Simulation summary

PBEsol on r2SCAN geometries predicts that a recoiling Mo atom in molybdenum(IV) sulfide (2H, 6-fold S-coordinated PKA, 150 atoms, T = 0 K, r2SCAN+rVV10 lattice constants, PKA direction [-1 0.73 0.27 -0.02] at 55° to a bond, impact parameter 0.8 Å on the Mo atom 3.1 Å ahead, one run, E_PKA = 42.8 eV) (remark: not checked against measurements) has a maximum potential energy along the trajectory relative to the perfect crystal of 30.76 eV.
PBEsol (partly with r2SCAN force constants) + T-matrix and Boltzmann transport gives the Na_i defect in wurtzite zinc(II) oxide [P6_3mc] (charge state +1, free-carrier scattering neglected, defect concentration 1 × 10²⁰ cm⁻³) (remark: the same calculation in r2SCAN missed its lab check on dopants that give free carriers; the defect's scattering is probably a little low; the longest shear waves are probably too slow) an average phonon-defect scattering rate at 0.5 THz due to force-constant changes only of 0.040 ns⁻¹ and an average phonon-defect scattering rate at 1 THz due to force-constant changes only of 0.56 ns⁻¹.
RPBE on rescaled rev-vdW-DF2 geometries predicts that substitutional Sc at a lattice site 0.7 Å below the stepped Rh(211) surface (remark: the same calculation in rev-vdW-DF2 missed its lab check on pure metals) has an E_f(Sc_Rh) with respect to solid Sc and Rh of -2.58 eV and a segregation energy ΔE_seg referenced to a like site 4.5 Å beneath the surface (negative values favour this site) of -0.80 eV.
RPBE on r2SCAN+rVV10 geometries predicts that a shorted capacitor of wurtzite Zn0.67Mg0.33O (0001) between Hf-ended HfN(111) electrodes (8 cation planes thick, ordered alloy with zigzag chains of the rarer cation, rock-salt HfN strained to fit the film, single domain) (remark: the same calculation in r2SCAN+rVV10 missed its lab check; an interface reacted; carriers spilled into the film in r2SCAN+rVV10, so barriers and fields reflect a pinned band edge, not the interface; includes any change in the interface's bonding) has a change in electron Schottky barrier height on polarization reversal (P away from minus toward the electrode) of 0.76 eV.
r2SCAN + T-matrix and Boltzmann transport gives the La_Si defect in 4H-carborundum (1×10²⁰ neutral defects per cm³ on Si k sites of the 4H polytype, 1 unpaired electron each, orientationally averaged) (remark: this method missed its lab check; leaves out scattering by the defect's spin or reorientation) a κph at 300 K for a 20 nm phonon-boundary scattering length of 24.5 W/m·K, a κph at 300 K for a 100 nm phonon-boundary scattering length of 51.0 W/m·K and a κph at 300 K for a 1000 nm phonon-boundary scattering length of 76.9 W/m·K.
r²SCAN gives a free-standing 1.12 nm thick (110) film of cubic wolfram [Im-3m] (thickness: 5 atomic layers, adsorbate: O (ordered, top side only), coverage: 7 atoms/nm²) (remark: this method missed its lab check on elements' work functions) a mean work function φ (upper and lower surfaces) of 4.99 eV.
transition-state theory with Eckart tunneling on PW6B95-D3(BJ)//ωB97X-D3(BJ) gives the gas-phase ligand exchange Ir(Me-amd)(CO)2 + AlH3 → IrH(CO)2 + AlH2(Me-amd) (Me-amd: N,N'-dimethylacetamidinate) (remark: not checked against measurements; in ωB97M-V at 300 °C it's limited by collisions, so only an upper bound; one step's saddle wasn't found in DFT; part of the path wasn't followed, so the barrier may be higher; overstated, as the saddle lies below the reactants; the pair may be trapped as a complex) a log10 of the high-pressure-limit rate constant (cm³ molecule⁻¹ s⁻¹) at 100 °C of -9.4, a log10 of the high-pressure-limit rate constant (cm³ molecule⁻¹ s⁻¹) at 200 °C of -9.3, a log10 of the high-pressure-limit rate constant (cm³ molecule⁻¹ s⁻¹) at 300 °C of -9.3 and a log10 of the high-pressure-limit rate constant (cm³ molecule⁻¹ s⁻¹) at 400 °C of -9.3.
r²SCAN predicts that an O atom (bonded to 2 In and 1 Ga; 3.92 Å from the defect) at interstitial H (charge -1; as a hydroxyl; nearest metals Zn at 2.3 Å, In at 2.4 Å, In at 2.5 Å, In at 3.0 Å and In at 3.2 Å) in amorphous multicomponent oxide with In, Ga and Zn cations in a mole ratio of 3:1:1 (remark: such values missed their lab check; a learned potential made the glass; it may ionize in a larger cell; metals trap two of the electrons, and in HSE06 such forms are almost never as stable as charge +1) has a ¹⁷O quadrupole coupling C_Q (eQV_zz/h) of 4.94 MHz and a quadrupolar asymmetry parameter ηQ of 0.34.
rev-vdW-DF2//r2SCAN+rVV10 gives the reaction N-H* + ZrCp(NMe2)3 → N-Zr(C5H5)(NMe2)2* + HNMe2 (first ligand exchange) on α-cristobalite SiO2(101) functionalized with 4.9 NH2 groups per square nanometer (calculated in a cell of 1.63 square nanometers) (remark: not checked against measurements; the surface is metastable, as it has a lower form) a binding energy of the reactant to the surface (negative if bound) of -0.81 eV, an E(separated products) − E(separated reactants) of -0.55 eV, a ΔE from infinitely separated reactants to infinitely separated products for the best of the sites tested of -0.65 eV, a pre-desorption reaction energy E_rxn (vs. separated reactants) of -0.80 eV and a desorption energy E_des of the gaseous product of 0.25 eV.
rev-vdW-DF2 predicts that SiH3SiHSiH3 adsorbed on Si-terminated tetragonal WSi2(112) precovered with 9.6 Si per nm² (1.24 nm² cell) (remark: the surface itself rearranges) has a shortest Si(adsorbate)–Si(surface) bond length of 2.34 Å, a largest Si-H bond length inside the adsorbate of 1.51 Å and a r_max(Si–Si), adsorbate-internal bonds of 2.36 Å.
r²SCAN predicts that an O atom (bonded to 1 Ga and 3 Zn; 3.40 Å from the defect) at an O vacancy holding one H (charge -1; as H on metal; the missing O was bonded to 3 In and 1 Zn; nearest metals In at 2.1 Å, In at 2.1 Å, In at 2.4 Å, Zn at 2.4 Å and Zn at 3.0 Å) in am-InGaZnO4 (remark: not checked against measurements; a learned potential made the glass; it may ionize in a larger cell; metals trap two of the electrons, and in HSE06 such forms are almost never as stable as charge +1; without the cell's charged background, about 0.2 eV higher per unit of positive charge; with the core hole its sign may differ) has an initial-state contribution to the O 1s binding energy shift from the average over O atoms in the defect-free film of 0.46 eV and an initial-state ΔBE(O 1s) vs. the same atom without the defect of 0.02 eV.
rev-vdW-DF2 predicts that the reaction Ta(NH2)Cp2* → TaCp2(NH)* + H* on N-terminated ε-TaN(10-11) has a length of the breaking N-H bond in the transition state of 1.49 Å, an absolute value of the transition-state imaginary frequency, frozen slab of 1332 cm⁻¹, a total net Bader charge of the adsorbed species in the TS geometry of -0.69 e and a zero-point energy correction to the forward activation energy of -0.19 eV.
PBEsol ΔSCF on r2SCAN+rVV10 geometries gives a C atom (bonded to H, 2 C and Ru, and to Hf of the surface; one of 2 alike) of intact adsorbed Ru(EtCp)2 on pristine (001) facet of m-HfO2 (at a coverage of 0.95/nm²) (remark: not checked against measurements; the surface is metastable, as it has a lower form; partly dissociated, with a bond stretched by over 18%; a bond of the surface opens) a core-level C 1s binding-energy shift (relative to C bonded to H, 2 C and Ru in gaseous Ru(EtCp)2, a mean over 2 such atoms) of 0.10 eV.
HSE06 on r2SCAN geometries gives a Zn atom (neighbours O at 1.91, 2.02, 2.16 and 2.16 Å; H at 1.73 Å; nearest metal In at 2.98 Å; 1.73 Å from the defect) at an O vacancy with one H 3.6 Å away (charge -1; as H on metal; the missing O was bonded to 2 In, 1 Ga and 1 Zn; the metals nearest to the vacant site are Zn at 1.8 Å, In at 1.8 Å, Zn at 2.5 Å, In at 2.7 Å and In at 3.5 Å) in amorphous multicomponent oxide with In, Ga and Zn cations in a mole ratio of 4:1:1 (remark: such values missed their lab check; a learned potential made the glass; it may ionize in a larger cell; metals trap two of the electrons, and in HSE06 such forms are almost never as stable as charge +1; the sign means little, as η is near 1) a QCC C_Q for Zn-67 of 19.6 MHz and a quadrupolar asymmetry parameter ηQ of 0.91.
optB88-vdW//rev-vdW-DF2 predicts that the reaction MoBr4* → MoBr3* + Br* on Mo(110) precovered with 10.7 O per nm² (1.12 nm² cell) (remark: the same calculation in rev-vdW-DF2 missed its lab check on clean surfaces' barriers; the layer has a lower arrangement that the search missed; the layer rearranges into a higher form than its reference, and a lower one may exist; the clean surface's value is doubtful) has a ΔEa,app (covered − clean), with gas-phase reference states of 3.36 eV.
r2SCAN+rVV10 predicts that polar orthorhombic (Pca21) ZrO2 with Be on 3.12% of the cation sites and compensating vacancies on 1.56% of the O sites (clamped to the polar phase's (001) plane at 0% biaxial strain, in its own lowest orientation, one quasi-random Zr31BeO63 cell) (remark: not checked against measurements) has a relative energy with respect to the ferroelectric Pca2_1 film of 0.0 meV per formula unit.